diamond cubic Si in Fd-3m, F–vacancy defect pair (F<sub>i</sub>–V<sub>Si</sub>), most stable configuration of each charge state
functional: HSE06 hybrid DFT
ΔV<sub>rel</sub> (q = +1, E<sub>F</sub> = E<sub>V</sub>): -0.5 Å^3
relaxation volume of the defect with charge +1, electron chemical potential at the CBM: -3.4 Å^3
lowest (most negative or least positive) strain derivative of the formation energy among defect orientations, (001) biaxial tension, charge state +1, Fermi level at the valence band maximum: -34 meV/%
maximum dE_f/dε over defect orientations for biaxial tensile strain in the (001) plane, q = +1, E<sub>F</sub> at the VBM: 80 meV/%
strain derivative of the defect formation energy for uniaxial stress along [110] (tensile strain positive), charge state +1, E<sub>F</sub> at the VBM, minimum over defect orientations: -52 meV/%
formation energy change per unit tensile strain under [110] uniaxial stress, highest value over orientations, q = +1, E<sub>F</sub> at the valence band maximum: 89 meV/%